{"compound": "amorphous In2O3", "system": "In atom (bonded to 6 O at 2.10 to 2.35 Å), defect-free, quenched sample 6", "method": "r2SCAN with semicore states", "remark": "such values missed their lab check, which had only other elements; a learned potential made the glass", "¹¹⁵In quadrupolar coupling constant C_Q [MHz]": 173}
{"compound": "monoclinic zirconium(IV) oxide", "space_group": "P2_1/c", "system": "complex of a substitutional gallium impurity at the zirconium site and a missing oxygen atom, charge 0, spin 1/2, on the O site with 3 Zr at a mean 2.09 Å, about C1 symmetry, nucleus: O with 1 Ga at 1.91 Å and 2 Zr at 2.04 to 2.16 Å, 4.04 Å from the atom with the most spin", "method": "DFT-HSE06", "remark": "this charge is never the stable one", "site-projected net spin of p character (PAW sphere) [electrons]": 0.011}
{"compound": "tetragonal Hf0.5Zr0.5O2:Mg,W (P42/nmc, 6.25% Mg and 6.25% W relative to all cations)", "system": "zero stress, one Hf14Zr14Mg2W2O64 special quasirandom structure (SQS)", "method": "DFT (LDA)", "remark": "not checked against measurements; the tetragonal cell is distorted, and is tetragonal only on average", "calculated E_g (counting any defect levels) [eV]": 2.78}
{"compound": "bare W(110)", "system": "C atom (bonded to H and 2 C, and to 3 W of the surface) of intact adsorbed ZrCp(NMe2)3, coverage 0.88 per nm²", "method": "r2SCAN ΔSCF on r2SCAN+rVV10 geometries", "remark": "its lab check passed, but had no case like this; partly dissociated, with a bond stretched by over 18%", "BE(C 1s) relative to the Fermi edge with single-line experimental calibration [eV]": 284.67}
{"compound": "reaction Al(CH3CH(CH2)CH3)3* → Al(CH3CH(CH2)CH3)2* + CH3CH(CH2)CH3* on Al-terminated θ-CuAl2(001) precovered with 2.7 (Cp) per nm²", "system": "cell cross-section 1.83 nm^2", "method": "optB88-vdW//rev-vdW-DF2", "remark": "the same calculation in rev-vdW-DF2 missed its lab check on clean surfaces' barriers; the barrier may be too high, as the path starts above the reactants' lowest state; a lower path, on which other bonds change too, may exist", "reaction barrier measured from the adsorbed reactant [eV]": 1.60, "saddle-point energy with respect to the gaseous reactant [eV]": 0.08}
{"compound": "Ga-Zn-O in the amorphous phase (Ga:Zn at. ratio 2:1)", "system": "O atom (bonded to 3 Ga; to 2 Ga and 1 Zn without the defect; 3.74 Å from the defect) at an O vacancy (charge +2; the missing O was bonded to 2 Ga and 1 Zn; nearest metals Ga at 2.3 Å, Ga at 2.5 Å, Ga at 2.6 Å, Zn at 3.1 Å and Ga at 3.4 Å)", "method": "HSE06 on r2SCAN geometries", "remark": "such values missed their lab check; a learned potential made the glass", "¹⁷O C_Q [MHz]": -5.05}
{"compound": "I_Ta in ε-TaN(10-11) (N termination, site depth 3.3 Å)", "method": "RPBE on rescaled rev-vdW-DF2 geometries", "remark": "the same calculation in rev-vdW-DF2 missed its lab check on pure metals", "I-for-Ta substitutional energy with μ(I) = E(HI, gas) − ½E(H2, gas) and μ(Ta) = E(solid Ta) per atom [eV]": 7.90}
{"compound": "β-Si3N4", "space_group": "P63/m", "system": "B on Si's site next to C on N's site, on the N site with 3 Si neighbours at a mean 1.74 Å, net spin 1 μB at charge -1 and 0 μB at charge -2, in a metastable form at charge -1", "method": "DD-r2SCAN", "remark": "the pair isn't bound at some charges; such values missed their lab check", "vertical PL energy, conduction band electron captured by the defect at q = -1 [eV]": 2.38, "vertical photoionisation energy for electron release from charge state -2 [eV]": 4.02, "vertical emission energy for radiative hole capture at charge state -2 [eV]": 2.93, "vertical optical transition energy for hole ionization at q = -1 [eV]": 4.57}
{"compound": "Ga-Zn-O in the amorphous phase (Ga:Zn at. ratio 1:2)", "system": "Ga atom (bonded to 4 O at 1.82 to 1.88 Å), quenched, defect-free, sample ID 5", "method": "LAK on r2SCAN geometries", "remark": "such values missed their lab check; a learned potential made the glass", "⁷¹Ga quadrupole coupling constant (C_Q) [MHz]": 13.2}
{"compound": "ZrCl4 on OH/H-terminated GaN(10-10), one OH per top Ga and one H per top N", "system": "not dissociated, surface concentration 1.01E14 cm-2", "method": "r2SCAN+rVV10", "energy cost of deforming the surface to its adsorbed geometry [eV]": 0.71, "E(adsorbate in adsorbed geometry) − E(relaxed free adsorbate) [eV]": 1.17, "E_int between the deformed adsorbate and surface [eV]": -4.38, "non-local dispersion part of the adsorption energy [eV]": -0.52, "adsorption ΔZPE [eV]": 0.02, "highest harmonic ν̃ of the adsorbate [cm^-1]": 377}
{"compound": "gas-phase protolysis Sc(Me-amd)Cp2 + HCOOH → Sc(Me-amd)(HCOO)Cp + CpH", "system": "Me-amd: N,N'-dimethylacetamidinate", "method": "ωB97X-D3(BJ)", "entropy of reaction at 298 K and 1 bar [J/(mol K)]": 8.1, "ΔZPE_rxn [kJ/mol]": -3.9}
{"compound": "rutile GeO2", "space_group": "P42/mnm", "system": "Nb on Ge's site next to a vacancy of Ge, in the lowest form on its migration path", "method": "DFT-r2SCAN", "remark": "a rival form or path lies close; not checked against measurements", "lowest principal elastic dipole moment at charge -3 and E_F = E_v (positive sign: defect expands the lattice) [eV]": 11.6, "middle principal elastic dipole moment at charge -3, Fermi level at VBM (sign convention: positive expands the crystal) [eV]": 23.5, "most positive principal value of the elastic dipole tensor for charge state -3, Fermi level pinned at the VBM (positive for an expansive defect) [eV]": 25.9}
{"compound": "reaction Ru(acac)3* → Ru(CH3C(O)CHC(CH2)O)(acac)2* + H* on Ru(0001) precovered with 5.7 CO per nm²", "system": "1.59 nm² cell, acac: acetylacetonate", "method": "r2SCAN+rVV10//rev-vdW-DF2", "remark": "the same calculation in rev-vdW-DF2 missed its lab check on clean surfaces' barriers; any barrier to entering the layer is left out", "saddle-point energy with respect to the gaseous reactant [eV]": -3.38}
{"compound": "In-Ga-O in the amorphous phase (In:Ga at. ratio 3:1)", "system": "O atom (bonded to 3 In and 1 Ga; 3.42 Å from the defect) at an O vacancy (charge 0; the missing O was bonded to 4 In; nearest metals In at 1.8 Å, In at 2.0 Å, In at 2.4 Å, In at 2.6 Å and In at 3.3 Å)", "method": "DFT-r2SCAN", "remark": "not checked against measurements; a learned potential made the glass; it may ionize in a larger cell; with the core hole its sign may differ", "initial-state contribution to the O 1s binding energy shift from the average over O atoms in the defect-free film [eV]": 0.50, "initial-state O 1s core-level binding energy shift relative to the same atom in the defect-free structure [eV]": -0.10}
{"compound": "Ge (germanium)", "system": "complex of gallium at a substitutional site and nitrogen at a substitutional site, at the measured lattice, charge 0, atom: Ge with 1 N at 2.08 Å and 3 Ge at 2.50 to 2.52 Å, 2.1 Å from the defect", "method": "r2SCAN ΔSCF", "remark": "such values missed their lab check; one k-point can split like atoms by about 0.3 eV; less sure, as charge may have moved towards the hole", "Ge 2p binding energy shift with respect to the pristine bulk [eV]": 0.64, "ΔE_B(Ge 2p) due to final-state effects (vs. the pristine host) [eV]": 0.08}
{"compound": "the gas-phase dissociative ionization e⁻ + WOCl4(OH2) → WOCl3(OH2) + Cl⁺ + 2 e⁻", "method": "CCSD(T)//ωB97X-D3(BJ)", "remark": "not checked against measurements; some of this molecule's thresholds have a large triples correction", "0 K thermochemical limit for the reaction [eV]": 15.46}
{"compound": "rhombohedral moly disulfide", "system": "substitutional iridium impurity at the molybdenum site", "method": "DD-RSH-CAM", "upper limit of the stable charge-state range [e]": 1}
{"compound": "clean α-Al2O3(1-102) surface", "system": "etch step *AlCl + HCl(g) → *AlCl-Cl + H (on 1 O) (HCl splitting its H-Cl bond; once the site has reacted with 1 HCl), supercell cross-section 1.22 nm²", "method": "r2SCAN+rVV10", "remark": "other bonds change too", "zero-point term in the energy of reaction, referenced to the separated reactants [eV]": 0.16}
{"compound": "ZnO (zinc monoxide)", "system": "complex of a substitutional sulfur impurity at the oxygen site and a missing oxygen atom, charge +1, spin 1/2, about Cs symmetry, nucleus: Zn with 3 O at 1.91 to 1.94 Å, 3.51 Å from the atom with the most spin", "method": "DD-PBE0 on HSE06 geometries", "remark": "this charge is never the stable one", "⁶⁷Zn electric quadrupole coupling e²qQ/h [MHz]": 53.0, "site spin magnetisation (Voronoi-cell integration) [electrons]": 0.075}
{"compound": "wurtzite-structured AlN(0001) thin film with ruthenium (0001) top and bottom electrodes shorted together", "system": "8 cation planes thick, hcp Ru strained to fit the film, abrupt single-domain model, with 1/3 N added for each outermost cation at its top interface, polarized toward the top interface", "method": "r2SCAN+rVV10", "remark": "the same calculation in HSE06 missed its lab check", "E_C − E_F at the interface that the polarisation points away from [eV]": 3.10, "electron Schottky barrier height with polarization pointing toward the interface [eV]": 2.97, "hole barrier height for polarization directed away from the interface [eV]": 1.82, "Φ_p (P pointing toward the interface) [eV]": 1.95}
{"compound": "CoSi (cobalt monosilicide)", "space_group": "P2_13", "system": "Br bound to the Si vacancy, Br with 7 Co and 6 Si neighbors, incl. vacancy formation, μ_Br from HBr with H2 released, μ_Si from pure Si", "method": "PBEsol on rescaled r2SCAN geometries", "remark": "not checked against measurements", "heat of solution without zero-point correction [eV]": 5.52, "solution energy including r2SCAN zero-point energy [eV]": 5.52}
{"compound": "amorphous indium gallium zinc oxide with an atomic ratio of In:Ga:Zn = 1:1:2", "system": "Zn atom (bonded to 4 O; 3.62 Å from the defect) at an O vacancy (charge +2; the missing O was bonded to 2 Ga and 1 Zn; nearest metals Zn at 2.6 Å, Ga at 2.9 Å, Ga at 3.0 Å, Zn at 3.1 Å and Zn at 3.2 Å)", "method": "DFT-r2SCAN", "remark": "such values missed their lab check; a learned potential made the glass; includes a lasting rearrangement of the glass", "⁶⁷Zn quadrupole coupling constant (C_Q) [MHz]": -8.7, "η_Q": 0.29}
{"compound": "Ti2N (dititanium nitride)", "space_group": "P4_2/mnm", "system": "substitutional chromium impurity at the titanium site", "method": "RPBE on r2SCAN geometries", "remark": "not checked against measurements", "dissolution energy of Cr with elemental bulk Cr and Ti as reference states [eV]": 1.50}
{"compound": "the aqueous cleavage of the Si-Sb bond of SiH2(OH)-SbH2 (a cluster model of antimony-doped silicon) by NH2O⁻", "system": "3 further explicit waters, etchant at 1 mol/L, associative path", "method": "ωB97M-V/C-PCM//B3LYP-D4", "remark": "this method missed its lab check", "Gibbs free energy barrier at 25 °C (largest rise from the reactants or any preceding minimum) [kJ/mol]": 39.4, "lg(k/s⁻¹) per bond from Eyring theory at 25 °C and c(etchant) = 1 mol/L": 5.9}
{"compound": "amorphous In-Ga-Zn oxide (In:Ga:Zn = 5:1:6)", "system": "O atom (bonded to 2 In and 2 Zn; 3.53 Å from the defect) at an O vacancy (charge +2; the missing O was bonded to 1 In and 2 Zn; nearest metals In at 2.2 Å, Zn at 2.7 Å, Zn at 2.8 Å, Zn at 2.8 Å and Zn at 3.0 Å)", "method": "HSE06 on r2SCAN geometries", "remark": "such values missed their lab check; a learned potential made the glass; includes a lasting rearrangement of the glass", "¹⁷O C_Q [MHz]": 3.09}
{"compound": "gaseous RhH(OAc)2", "system": "name: bis(acetato)hydridorhodium", "method": "binary-encounter-Bethe (BEB) theory on G0W0 levels//ωB97X-D3(BJ)", "remark": "not checked against measurements", "total cross section for ionization by electron impact at 10 eV [Å²]": 0.102, "total cross section for ionization by electron impact at 12 eV [Å²]": 0.723, "total cross section for ionization by electron impact at 15 eV [Å²]": 2.65, "total cross section for ionization by electron impact at 20 eV [Å²]": 7.12, "total cross section for ionization by electron impact at 30 eV [Å²]": 14.0, "total cross section for ionization by electron impact at 50 eV [Å²]": 20.2}
{"compound": "reaction Al(N(CH3)2)2(hfac)* → Al(N(CH3)2)2* + hfac* on Al/Cu-terminated η2-CuAl(001) (axes b < c < a)", "system": "hfac: hexafluoroacetylacetonate", "method": "rev-vdW-DF2", "remark": "this method puts whole depositions too far uphill", "reaction energy at infinite separation of the adsorbed species [eV]": 0.16}
{"compound": "Q³ α-cristobalite SiO2(101) surface (4.9 SiOH nm⁻²)", "system": "band of the rock of CH3 bonded to C (mixed with the C-C stretch of CH3 bonded to C; the 2nd highest in wavenumber of 3 such; one mode per cell) at the reacting site after the step O-H* + SiMe3(OEt) → O-SiMe2(OEt)* + CH4, supercell cross-section 1.6 nm²", "method": "DFT-PBEsol", "remark": "not checked against measurements; the product may have lower forms", "per-cell infrared absorption intensity for light polarized normal to the surface [km/mol]": 0.3}
{"compound": "H-covered GaN(000-1)", "system": "neutral As atom on N's site, H on three top atoms in four, 1.05 nm² cell", "method": "rev-vdW-DF2//r2SCAN+rVV10", "remark": "r2SCAN+rVV10 missed its lab check", "segregation energy from the fifth atomic plane to a covered site in the topmost plane (negative means favourable) [eV]": -0.58, "surface segregation energy from the fifth atomic layer to a threefold site (negative if favourable) [eV]": -2.63, "segregation energy from the fifth to the third atomic layer (negative if favorable) [eV]": -0.40}
{"compound": "Cl on O's site in amorphous In-Zn oxide (In:Zn = 5:1)", "method": "DFT-HSE06", "remark": "a learned potential made the glass; not checked against measurements; a lower hop is often missed; one hop doesn't show how mobile it is", "σ over sites of the minimum single-hop migration barrier, Cl at q = +1 [eV]": 0.72}
{"compound": "SiH2I2(ads) → SiHI2(ads) + H(ads) on C54 TiSi2(111) (Si termination, CH3CH(CH3)O precoverage 4.4 nm⁻²)", "system": "cell cross-section 1.36 nm^2", "method": "rev-vdW-DF2", "remark": "this method missed its lab check on clean surfaces' barriers; the surface itself rearranges; the layer rearranges into a lower form than its reference; an adsorbed state may be short-lived; the layer has a lower arrangement that the search missed; counts from the reactant's rearranged layer; the top may be too high, as its layer is in a higher form than the reactant's; the search may have missed a lower arrangement of the layer", "reaction barrier measured from the adsorbed reactant [eV]": 2.17}
{"compound": "diamond (carbon)", "system": "NV center, charge 0, spin 1/2, about Cs symmetry, nucleus: C with 3 C at 1.49 to 1.51 Å, 2.68 Å from the atom with the most spin", "method": "DFT-HSE06", "remark": "may be spin-contaminated", "smallest-magnitude principal value of the ¹³C hyperfine tensor [MHz]": -122, "principal ¹³C hyperfine coupling constant of intermediate magnitude [MHz]": -122, "largest-magnitude principal component of the carbon-13 HFC tensor [MHz]": -283, "core polarisation term of the ¹³C isotropic HFCC [MHz]": 62.2}